Simulation summary

[N12] LaSb2 (P4/nmm, no. 129), (100)-oriented surface, 9.0 Å film: surface energy = 0.57 J/m2
[DFT-r2SCAN] Co2AgAl (P-6m2, no. 187), magnesium atom occupying a silver lattice site, 1 in 9 (remark: doubtful: it includes the strain energy of another functional's geometry): substitution energy = -0.94 eV
[DFT-PBEsol] rock salt TaC, zinc atom occupying a tantalum lattice site, 1 in 27: substitution energy = 3.78 eV
[DFT-HSE06] Sc4Pt2PdAg (R-3m, no. 166), neutral scandium vacancy (8-fold site), 32-atom cell, from the pure elements (remark: doubtful: it includes the strain energy of another functional's geometry): defect formation energy = 2.03 eV
[SOGGA11] PtNi2Te3S3 (R3): calculated band gap = 0.00 eV
[B1WC] Sr2PAt (R-3m, no. 166), neutral astatine on the phosphorus site, 28-atom cell: calculated widest gap near the Fermi level = 1.722 eV, net spin moment of the cell = 0.000 μB, largest spin moment on one atom = 0.000 μB
[rVV10] UPtAl (P-62m, no. 189), tin atom occupying an aluminum lattice site, 1 in 9: density of states within about 0.4 eV of the Fermi level = 1.578 states/eV per atom, spin polarisation near the Fermi level = 64.00 %, net spin moment of the cell = 18.98 μB, largest spin moment on one atom = 1.882 μB
[DFT-r2SCAN] SrInB2O6 (R-3, no. 148): density of states within about 0.4 eV of the Fermi level = 0.451 states/eV per atom